Simulation summary

r²SCAN on r²SCAN+rVV10 geometries predicts that a surface N atom (bonded to 3 Si; 3.7 Å below the adsorbate-free surface's top heavy atom) beside intact adsorbed Ti(NMe2)4 on Si3N4 (amorphous, 4.3 NH2 + 4.3 NH per nm²) (areal coverage of 0.86 per square nanometer) (remark: one small patch, and a learned potential made the glass; the surface is metastable, as it has a lower form; partly dissociated, with a bond stretched by over 18%; a bond of the surface opens) has a Bader charge of N (ground state) of -2.29 e and a Bader charge of N (with the core hole, counting its charge) of -1.72 e. DFT-LDA gives monoclinic (P21/c) ZrO2 with Se on 6.25% of the anion sites (stress-free, Zr32O60Se4 cell) (remark: not checked against measurements) a mean optical permittivity of 6.21. r²SCAN + Boltzmann transport with a constant mean free path predicts that MgCu4Sn (F-43m) (r2SCAN structure) (remark: not checked against measurements) has a transverse orbital magnetoresistance Δρ/ρ (averaged over three axes, with field times mean free path at 100 T nm) of 1.2 %, a transverse orbital magnetoresistance Δρ/ρ (averaged over three axes, with field times mean free path at 1000 T nm) of 61 %, a longitudinal orbital magnetoresistance Δρ/ρ (averaged over three axes, with field times mean free path at 100 T nm) of 0.41 % and a longitudinal orbital magnetoresistance Δρ/ρ (averaged over three axes, with field times mean free path at 1000 T nm) of 11 %. rev-vdW-DF2//r²SCAN+rVV10 predicts that the reaction Hf* + 4 F* + Hhfac(g) → Hf vacancy + HfF3(hfac)(g) + HF(g) at a top Hf atom (originally bonded to 6 F) on amorphous-state HfOF2 (simulation cell with a 1.39 nm² cross-section parallel to the surface) (remark: r2SCAN+rVV10 missed its lab check on which materials etch; one site of one small amorphous model) has an overall reaction energy per atom removed of 2.24 eV. scalar-relativistic r²SCAN gives an isolated system of one neutral neon atom and one neutral selenium atom (lowest state found, E(AB) − E(A) − E(B)) (remark: not checked against measurements) an interaction energy (1.6 Å apart) of 4.432 eV, an interaction energy (1.8 Å apart) of 2.660 eV, an interaction energy (2 Å apart) of 1.542 eV, an interaction energy (2.2 Å apart) of 0.749 eV, an interaction energy (2.4 Å apart) of 0.350 eV and an interaction energy (2.6 Å apart) of 0.154 eV. RPBE//r²SCAN+rVV10 predicts that the reaction In(CH3)3(g) + NH2* → NH(In(CH3)2)* + CH4(g) (exchange with a surface group; the two bonds swap partners) at a surface Ga atom on otherwise clean GaN(10-10) (a neighbouring N bears H, 1.32 nm² cell) (remark: not checked against measurements; a lower path may exist; other bonds change too) has an activation barrier (from the start of the path) of 2.16 eV, a transition-state energy (relative to the separated reactants) of 1.36 eV and a reverse barrier (from the adsorbed products) of 2.65 eV. HSE06-D3(BJ)//r²SCAN+rVV10 with a ωB97M-V cluster correction predicts that the etch step (*O)4Si + HF(g) + H2O(g) → (*O)3SiF + *OH + H2O(g) (HF breaking the Si-O back bond, with H2O as the proton's relay) on bare α-quartz SiO2(0001), closed by siloxane bridges (computational cell spanning 1.44 nm² in the surface plane) (remark: not checked against measurements) has a co-adsorption energy of both molecules before reaction (negative if bound) of -0.76 eV. rev-vdW-DF2//r²SCAN+rVV10 predicts that the reaction Mo(MeCp)(CO)2(NO) → Mo(MeCp)(CO)2* + NO* (Mo(MeCp)(CO)2(NO) = dicarbonyl(methylcyclopentadienyl)(nitrosyl)molybdenum) on clean platinum (111) surface (cell footprint 1.07 nm²) (remark: not checked against measurements; its electronic state is in doubt) has a reaction energy (from the separated reactants to the adsorbed products) of -3.09 eV.